Computed values

formula; space group; case; functional; remark; highest optical phonon frequency at Γ [cm-1]
orthorhombic Ta3CoPd2Ge3; Amm2, No. 38; -; MACE-MPA-0 (machine-learned potential); without LO-TO splitting; 277
orthorhombic Sc2MnCo3; Cmmm, No. 65; -; PET-OMat-S (machine-learned potential); without LO-TO splitting; 274
monoclinic KHgSe; C2/m, No. 12; at the lattice parameters of KHgS; PBEsol; without LO-TO splitting; 177
C30H32N2O2; P-1; at 1 GPa; rVV10; without LO-TO splitting; 3127
orthorhombic EuZnGa2; Cmcm, No. 63; -; MACE-MPA-0 (machine-learned potential); without LO-TO splitting; 187
PdSi2; I4/mmm; -; PET-MAD-S 1.6 (machine-learned potential); "doubtful: it relaxed to a cell whose proportions differ from the given one's by over 8%; without LO-TO splitting"; 331
LiCuSe; P63/mmc; -; SevenNet-l3i5 (machine-learned potential); without LO-TO splitting; 294
orthorhombic Fe5PtNi6; Cmmm, No. 65; -; PET-OMat-S (machine-learned potential); without LO-TO splitting; 272
hexagonal ZrPdSi; P-62m, No. 189; -; PET-OMat-S (machine-learned potential); without LO-TO splitting; 345
rhombohedral Co4Al3Si; R3, No. 146; -; HSE06; without LO-TO splitting; 440
tetragonal LaYBi2; P4/mmm, No. 123; -; r2SCAN; without LO-TO splitting; 133
Y2ZnSnN4; Pm; -; PET-OMAD-S (machine-learned potential); without LO-TO splitting; 612
orthorhombic RhAg3Cu4; Pmm2, No. 25; -; PET-OMat-S (machine-learned potential); without LO-TO splitting; 213
rhombohedral Na2HgMnCl6; R3, No. 146; -; PET-OMat-S (machine-learned potential); without LO-TO splitting; 228
hexagonal Hf4ZnC3; P6_3/mmc, No. 194; -; MACE-MPA-0 (machine-learned potential); without LO-TO splitting; 626
monoclinic Co3FeSe4S4; C2/m, No. 12; -; rVV10; without LO-TO splitting; 292
rhombohedral ordered Zr0.25Ti0.75S2; R-3m, No. 166; -; HSE06+D3(BJ); without LO-TO splitting; 392
rhombohedral Ca4MgIn3; R-3m, No. 166; -; PET-OMat-S (machine-learned potential); without LO-TO splitting; 197
tetragonal ZrCr2Pd9; P4/mmm, No. 123; -; PET-OMat-S (machine-learned potential); without LO-TO splitting; 205
triclinic C48H20Cl4; P-1, No. 2; -; PET-MAD-S 1.6+D3(BJ) (machine-learned potential); "doubtful: the cell isn't fully relaxed; without LO-TO splitting"; 3235
rhombohedral Nb3Co3Al2; R32, No. 155; -; MACE-MPA-0 (machine-learned potential); without LO-TO splitting; 297
Cd2HgS2Te; Cm; -; Stillinger-Weber (force field); without LO-TO splitting; 361
SnPSe; Immm; -; PET-OMat-S (machine-learned potential); without LO-TO splitting; 698
rhombohedral Al4B3P3As4; R3m, No. 160; -; MACE-MPA-0 (machine-learned potential); without LO-TO splitting; 488